| Crystal | Symmetry | System | Method | Result |
|---|---|---|---|---|
| Dy4Mg2ZrGeO12 | #2 | - | r2SCAN+rVV10 | B0 177 GPa |
| MnNi4Be3 (104) | #123 | - | DFT (r2SCAN) | γ_surf 2.43 J m⁻² |
| Zn2W3O8 | P63mc | gap: G0W0, wavelength: 633, pitch: 285, height: 316 | r2SCAN with the gap of G0W0@r2SCAN, with independent particles | film refractive index at 633 nm 2.52; extinction coefficient k of the film at 633 nm 0.00 |
| orthorhombic MgGeN2 | #33 | - | r2SCAN+rVV10 | average volume per atom 11.7 Å3/atom |
| CdCrTe2 (110) | #122 | - | DFT (r2SCAN) | γ_surf 0.32 J m⁻² |
| LaTa3O6 | #193 | - | hybrid DFT (HSE06) | average volume per atom 13.5 Å3/atom |
| ordered Mg0.8Zn0.2Se0.2S0.8 | #160 | temperature: 300, grain: 20 | DFT (r2SCAN) | c-axis κ_lat at 300 K from first-principles Boltzmann transport (r²SCAN) 7.05 W/mK |
| Ga6ON5 | #156 | - | DFT (PBEsol) | net spin moment 0.00 μ_B/atom |
| Ag3AuGa4Te8 | P2221 | - | r2SCAN+rVV10 | average volume per atom 30.0 Å3/atom |
| SrLaBi3Si3O13 | #173 | temperature: 300 | Boltzmann equation in PET-MAD, on a structure that the potential relaxed and DFT didn't | mean LTC at 300 K (phonon Boltzmann equation, machine-learned force field) 0.99 W/mK; κL along the highest-κL direction (BTE, MLIP, 300 K) 1.18 W/mK; smallest eigenvalue of κ_lat (ML potential, phonon BTE, T = 300 K) 0.90 W/mK; MLIP-based Boltzmann-transport lattice thermal conductivity anisotropy (highest/lowest direction) at 300 K 1.31; mean phonon thermal conductivity κph at 300 K for isotopically pure material (Boltzmann transport, machine-learned force field) 0.99 W/mK; mode-averaged relative phonon linewidth ⟨Γ/ω⟩ (MLFF + BTE, 300 K) 4.42 % |
| BaAuTiTaO6 | F-43m | - | hybrid DFT (HSE06) | optical permittivity ε_opt 5.83; frequency of the lowest Γ-point optical mode -151 cm-1; top of the phonon spectrum at Γ with the LO–TO correction applied 864 cm-1 |
| ordered Hg0.5Cd0.5Te0.5Se0.5 | #160 | temperature: 300, bands: hse06, doping: 20 | Boltzmann transport at a constant relaxation time (r2SCAN's bands fitted to HSE06's, with spin-orbit coupling) | (S²σ)_max for hole doping (CRTA, τ = 10 fs, T = 300 K) 3.2 μW/(cm K²); maximum p-type power factor along the best axis at 300 K (τ = 10 fs) 4.6 μW/(cm K²); peak σS² along the most favourable axis relative to σS² along the least favourable axis at equal p-type doping (300 K) 17.3 |
| Zn3SnSiAs4Se | #44 | temperature: 300 | Boltzmann equation in PET-MAD, on a structure that the potential relaxed and DFT didn't | coherence fraction κC/κL at 300 K (MLIP, BTE) 0.65 %; four-phonon scattering rate normalized to the total rate for heat-carrying phonons at 300 K (BTE with MLP force constants) 10.4 %; mean free path above which phonons carry half of the heat at 300 K (Boltzmann transport, machine-learned potential) 129.4 nm; lattice thermal conductivity κa at 300 K (Boltzmann transport, ML potential) 16.56 W/mK; κph,b (300 K, MLIP + BTE) 17.05 W/mK; c-axis lattice thermal conductivity at 300 K from the Boltzmann transport equation with a machine-learned potential 9.16 W/mK |
| RbAgCdTe2 | #62 | temperature: 300 | Boltzmann equation in PET-MAD, on a structure that the potential relaxed and DFT didn't | mean LTC at 300 K (phonon Boltzmann equation, machine-learned force field) 0.43 W/mK; κL along the highest-κL direction (BTE, MLIP, 300 K) 0.50 W/mK; smallest eigenvalue of κ_lat (ML potential, phonon BTE, T = 300 K) 0.38 W/mK; MLIP-based Boltzmann-transport lattice thermal conductivity anisotropy (highest/lowest direction) at 300 K 1.30; mean phonon thermal conductivity κph at 300 K for isotopically pure material (Boltzmann transport, machine-learned force field) 0.43 W/mK; mode-averaged relative phonon linewidth ⟨Γ/ω⟩ (MLFF + BTE, 300 K) 6.75 % |
| Re3TcRu2B9 | #156 | - | DFT (r2SCAN) | net spin moment 0.00 μ_B/atom |
| LiBrO3 | #62 | - | hybrid DFT (HSE06) | theoretical minimum direct band gap 6.07 eV; theoretical SOC-corrected band gap 5.77 eV |